First-principles data

Within r²SCAN+rVV10, atomic carbon (one atom) on a pristine freestanding monolayer h-BN nanosheet (at its landing site) is found to have a harmonic wavenumber of the guest with the sheet held still (highest mode) of 330 cm-1, a harmonic wavenumber of the guest with the sheet held still (2nd highest mode) of 163 cm-1 and a harmonic wavenumber of the guest with the sheet held still (3rd highest mode) of 153 cm-1. An In atom (neighbours O at 2.08, 2.09, 2.12, 2.14 and 2.22 Å; nearest metal Zn at 2.96 Å) in amorphous InGaZnO_x (In/Ga/Zn molar ratio 1/1/4) (pristine structure from quench run 5) was studied in HSE06 ΔSCF on r²SCAN geometries (remark: not checked against measurements; a learned potential made the glass), where its core-level In 3d binding-energy shift (relative to its element's mean in the defect-free film) equals -0.04 eV. Within r2SCAN meta-GGA, a freestanding [110]-oriented nanowire, 0.64 nm in diameter, of Mo3Si (Pm-3n, No. 223) (15 atoms per unit cell, composition Mo11Si4) (remark: magnetic here, unlike the bulk, perhaps spuriously) is found to have a mean change in bond length on relaxing from the ideal cut of -3.3 % and a largest distance between nuclei across the wire of 5.2 Å. A surface Ti atom (bonded to 6 O; 1.4 Å below the adsorbate-free surface's top heavy atom) beside intact adsorbed HfCl4 on hydroxylated (001) surface of anatase TiO2 with 4.7 terminal OH groups per nm² (surface coverage 0.78 nm⁻²) was studied in r²SCAN on r²SCAN+rVV10 geometries (remark: the real surface's full reconstruction is left out), where its Bader charge of Ti (ground state) equals 2.31 e and its Bader charge of Ti (with the core hole, counting its charge) equals 2.12 e. A vacancy–O defect pair (Vac(N)–O(N)) in zincblende BN (+1 charge state, S = 1/2, symmetry close to Cs) was studied in r²SCAN on HSE06 geometries (remark: this charge is never the stable one), where its net spin on all the B atoms equals 0.83 electrons, its net spin on all the N atoms equals 0.14 electrons and its net spin on all the O atoms equals 0.03 electrons. Pt on the Al site (Pt(Al)) in AlN (spin-polarized, total moment 2 μB at charge state -1 and 1 μB at charge state -2) was studied in DD-r²SCAN, where its transition level above valence band (-1/-2) equals 4.15 eV and its transition level below conduction band (-1/-2) equals 2.50 eV. Within DD-r²SCAN, a vacancy–Ba defect pair (Vac(O)–Ba(Hf)) in monoclinic HfO2 (P2_1/c, No. 14) (O sublattice position coordinated by 3 Hf atoms, mean separation 2.08 Å, total spin magnetization 0 μB (charge state -2), 1 μB (charge state -3)) is found to have a mass-weighted displacement ΔQ between the charge states (-2/-3) of 2.21 amu^½ Å and a largest displacement of an atom between the charge states (-2/-3) of 0.12 Å. A struck Se lattice atom in WSe2 (2H phase, CN = 3 (W), 150-atom supercell, T = 0 K, r2SCAN+rVV10 lattice parameters, v₀ ∥ [-1 0.24 0.76 0.03], 38° from a bond axis, miss distance 1.0 Å to the Se atom 3.1 Å ahead, single MD trajectory, 27.1 eV PKA) was studied in r2SCAN meta-GGA (remark: not checked against measurements), where its energy stored in the relaxed damage equals 6.87 eV.